## gas-phase reaction Al(N(CH3)2)2(CH3O) → AlH(N(CH3)2)2 + HCHO
transition-state theory on PBE0-D3(BJ) with Lindemann falloff results
remark: the same calculation in ωB97M-V missed its lab check on main-group rates; the saddle lies below the separated products
log10 of the rate constant in s⁻¹ at 300 °C in 100 Pa of N2: -6.2

## gas-phase reaction BH2F → BF + H2
transition-state theory on ωB97M(2)//PBE0-D3(BJ) with Lindemann falloff results
remark: the same calculation in ωB97M-V missed its lab check on main-group rates
log10 of the rate constant in s⁻¹ at 300 °C in 100 Pa of N2: -26.0

## gas-phase reaction CH3CH(CH3)NCHCH3 → CH3CHCH2 + CH3CHNH
transition-state theory on PBE0-D3(BJ) with Lindemann falloff results
remark: the same calculation in ωB97M-V missed its lab check on main-group rates
log10 of the rate constant in s⁻¹ at 300 °C in 100 Pa of N2: -10.8

## F migration at Ru(0001) (toward the bulk), 1.7 F atoms/nm², from its most stable site on the surface to that 2.15 to 4.3 Å deep
rev-vdW-DF2 + harmonic transition-state theory results
remark: not checked against measurements
log₁₀(k/s⁻¹) at 200 °C: -71.3
log₁₀(k/s⁻¹) at 300 °C: -56.9
log₁₀(k/s⁻¹) at 400 °C: -46.7